First-principles data

monoclinic KVO<sub>2</sub> (potassium vanadium oxide) in C2/m was studied in r2SCAN+U, where its net magnetic moment equals 0.00 μB/atom.